First-principles data

a C dangling bond (backed by three Si, a C adatom over a second-layer C) with added H near the interface of nitrided SiO2 on the polar faces of 4H-SiC, 0.4 Å into the amorphous SiO2 from interface 1, the Si face, (0001), of 4H-SiC against nitrided SiO2 | HSE06 hybrid DFT (remark: one site in one model; a lower structure may be missing; a nearby site is lower; a lower state of another sort isn't counted; this method missed its lab check) | dissociation energy to interstitial H 4.9 Å inside the 4H-SiC, Fermi level at the top of the 4H-SiC valence band: 0.73 eV